Compound  Symmetry  System  Theory  Calculated electronic band gap [eV]
NbPt2S4Se2  C2/m  at 6 GPa  GFN1-xTB (tight binding)  0.0
CuSc₆TeSe  P6̄2m  -  HISS+SOC  0.0